DFT results

B20 RuGe by r2SCAN+rVV10 => average volume per atom 14.2 A^3/atom
CdNi2Sr (space group No. 51) by GGA-PBEsol => E_form -0.14 eV atom⁻¹
Ga6Y2Ca (space group No. 191) by r²SCAN => net magnetic moment μ 0.00 μB per atom
LiScO2 (lithium scandium oxide) (space group No. 141) by r²SCAN => STH level depth 1.51 eV, self-trapped hole (STH) binding energy 0.43 eV, O-site self-trapped hole (STH) level above the valence band edge 1.51 eV
Fe3Zr2Ge (space group No. 194) by GGA-PBEsol => average volume per atom 14.2 A^3/atom
(01-11)-oriented AlMg2Tm3 surface (space group No. 164) by r²SCAN => work function Φ 3.36 eV
Ir8InCu8Sr15O48 (space group No. 1) by r2SCAN+U (remark: the magnetic order is undecided) => net magnetic moment μ 0.00 μB per atom
SnZnCuAgTe4 (space group No. 82) by r2SCANh => net magnetic moment μ 0.00 μB per atom
(210)-oriented GaLa3C surface (space group No. 221) by r²SCAN => surface energy per unit area 0.83 J/m²
GaCdPS (space group No. 160) by r2SCANh => E_form -0.66 eV atom⁻¹
ScZr3N (space group Pm-3m), (111) surface by GGA-PBEsol => surface energy per unit area 1.82 J/m²
Mg14AlBi (space group P-6m2) by r²SCAN => E_form -0.01 eV atom⁻¹
CoSbTe (space group No. 10) by r2SCAN+rVV10 => calculated electronic band gap 0.00 eV
CeSi (space group Pnma) by r²SCAN => E_form -0.74 eV atom⁻¹
ZrFe2Si2 (space group I4/mmm), (001) surface by RPBE (remark: on the Zr side of (001), next to Si and Zr) => activation barrier Ea for dissociating gaseous H2 on the surface, calculated with the RPBE functional 0.55 eV, dissociation barrier of adsorbed H2 (RPBE) 0.66 eV, RPBE energy of the H2 dissociation transition state relative to the gas-phase molecule and clean surface 0.55 eV, RPBE dissociative adsorption energy of H2 (adjacent fragments) 0.00 eV
(001)-oriented stannite HgCu2GeS4 surface (space group No. 121) by r²SCAN (remark: on (001), O next to Cu, H to S) => r2SCAN activation energy for dissociation of adsorbed H2O 1.71 eV, ΔE‡_diss from H2O(g) (r²SCAN) 1.29 eV, E_ads(dissociated H2O, adjacent fragments, r2SCAN) 1.24 eV, r²SCAN transition state energy for dissociative chemisorption of H2O 1.295 eV